CH3 added to a Si dangling bond backed by two N and one O, near the interface between Si4O5N2 and the (001) face of Si, 1.9 Å into the a-Si4O5N2 from interface 1 by DFT-HSE06 (remark: one site in one model; the site was built around H, so may be tight; a lower structure may be missing; not checked against measurements) => passivation reaction energy (negative if exothermic) exchanging atoms with graphite and H2 molecules (Fermi level at mid-gap of Si) -1.95 eV, energy change on passivation by CH4, giving off 1/2 H2, with the Fermi level at the centre of the silicon band gap (negative if energy is released) -0.58 eV